Simulation summary

Compound  Symmetry  Case  Method  Result
InB6As7  No. 146  -  DFT-PBEsol  lowest zone-center optical phonon frequency (negative if imaginary) 108.7 cm⁻¹; ε_∞ (isotropic average) 11.53; polarization-averaged long-wavelength refractive index 3.395; linear birefringence (e-ray index minus o-ray index) 0.007
PtPd3P  No. 12  (001) in-plane biaxial strain of -1%  DFT-PBEsol  atomic volume 14.7 Å^3/atom
SiHBr3  P63  at 8 GPa  DFT (LDA)  lowest zone-center optical phonon frequency (negative if imaginary) 74.64 cm⁻¹
Lu3Ru2Zn4  No. 12  cell parameters taken from La3Ru2Zn4  DFT-r2SCAN  compression modulus 27 GPa